Formula, Symmetry, Case, Functional, Remark, Result
alpha-Ga2O3, No. 167, "antimony-for-gallium substitution, charge state q = 0", hybrid DFT (HSE06), -, smallest eigenvalue of the on-site force-constant matrix of Sb 14.6 eV/Å²; Sb self-force constant in the principal direction of intermediate stiffness 17.8 eV/Å²; on-site spring constant k_max of antimony in the direction of greatest stiffness 17.8 eV/Å²
B3 AlP, -, "antimony-for-phosphorus substitution, charge state q = 0", DFT-PBEsol, -, isotropic on-site force constant of Sb 11.4 eV/Å²
ZB InP, -, "antimony-for-indium substitution, charge state +1, 1 unpaired electron", DFT (r2SCAN), -, smallest eigenvalue of the on-site force-constant matrix of Sb 8.8 eV/Å²; Sb self-force constant in the principal direction of intermediate stiffness 8.8 eV/Å²; on-site spring constant k_max of antimony in the direction of greatest stiffness 8.9 eV/Å²
BN, No. 216, "antimony-for-boron substitution, charge state +2", hybrid DFT (HSE06), "from a small supercell, whose images affect the defect strongly", isotropic on-site force constant of Sb 57.1 eV/Å²
3C-SiC, F-43m, "Sb on C's site, charge +1", DFT (r2SCAN), -, isotropic on-site force constant of Sb 28.6 eV/Å²
zinc indium gallium oxide ZnInGaO4, No. 160, "antimony-for-zinc substitution, ordered cell, defect charge +3", hybrid DFT (HSE06), its small supercell probably lowers the symmetry, smallest eigenvalue of the on-site force-constant matrix of Sb 34.2 eV/Å²; Sb self-force constant in the principal direction of intermediate stiffness 44.9 eV/Å²; on-site spring constant k_max of antimony in the direction of greatest stiffness 45.1 eV/Å²
C, Fd-3m, "Sb on C's site, charge +1", DFT (r2SCAN), -, isotropic on-site force constant of Sb 60.6 eV/Å²
AlSb, F-43m, -, DFT-PBEsol, -, isotropic on-site force constant of Sb 8.7 eV/Å²
beta-Si3N4, No. 176, "antimony-for-silicon substitution, relaxed off-site Sb, interstitial–vacancy-like configuration, defect charge -1", DFT (r2SCAN), -, smallest eigenvalue of the on-site force-constant matrix of Sb 16.3 eV/Å²; Sb self-force constant in the principal direction of intermediate stiffness 19.7 eV/Å²; on-site spring constant k_max of antimony in the direction of greatest stiffness 31.0 eV/Å²
sapphire (Al2O3), -, "antimony-for-aluminum substitution, charge state q = 0", DFT-PBEsol, -, smallest eigenvalue of the on-site force-constant matrix of Sb 15.8 eV/Å²; Sb self-force constant in the principal direction of intermediate stiffness 23.7 eV/Å²; on-site spring constant k_max of antimony in the direction of greatest stiffness 23.7 eV/Å²
zinc blende BP, -, "antimony-for-boron substitution, charge state q = 0", DFT (r2SCAN), "rough, as its electronic state depends on the k-points", smallest eigenvalue of the on-site force-constant matrix of Sb 19.7 eV/Å²; Sb self-force constant in the principal direction of intermediate stiffness 20.6 eV/Å²; on-site spring constant k_max of antimony in the direction of greatest stiffness 20.6 eV/Å²
B4 ZnO, -, "antimony-for-zinc substitution, charge state +1", hybrid DFT (HSE06), -, smallest eigenvalue of the on-site force-constant matrix of Sb 16.5 eV/Å²; Sb self-force constant in the principal direction of intermediate stiffness 17.2 eV/Å²; on-site spring constant k_max of antimony in the direction of greatest stiffness 18.3 eV/Å²